Simulation summary

Calculations on Al(N(CH3)2)2(Me-amd) adsorbed on Al-terminated RuAl(100) (Me-amd: N,N'-dimethylacetamidinate) with rev-vdW-DF2 (remark: this method missed its lab check on binding energies) yield a harmonic free energy of adsorption at 10 Pa (400 °C) of -0.13 eV.

With rev-vdW-DF2, we obtain for cod adsorbed on Al/Cu-terminated η2-CuAl(001) (axes b < c < a) (cod: 1,5-cyclooctadiene) (remark: this method missed its lab check on binding energies) a harmonic free energy of adsorption at 10 Pa (200 °C) of -0.03 eV, a harmonic free energy of adsorption at 10 Pa (300 °C) of 0.25 eV and a harmonic free energy of adsorption at 10 Pa (400 °C) of 0.53 eV.

Calculations on Al(CH₃CH(CH₂)CH₃)2Cp adsorbed on Al-terminated NiAl(100) with rev-vdW-DF2 (remark: this method missed its lab check on binding energies; a bond is so stretched that an adsorbate may be little more than its pieces; an adsorbate's ring lies on the surface, and has nearly left its metal) yield a harmonic free energy of adsorption at 10 Pa (200 °C) of -1.42 eV, a harmonic free energy of adsorption at 10 Pa (300 °C) of -1.08 eV and a harmonic free energy of adsorption at 10 Pa (400 °C) of -0.75 eV.